IrGaS (Pmn21) was studied in PBEsol, where its hole effective mass (harmonic mean over directions) equals 0.306 m_0, its G_VRH equals 90.31 GPa, its Hill-averaged Young's modulus equals 226.1 GPa, its νH equals 0.252 and its polycrystalline P-wave velocity equals 5.166 km/s.

ordered MgAs0.5P3.5 (P1, triclinic) was studied in evGW0@r2SCAN, where its computed band gap Eg equals 1.06 eV.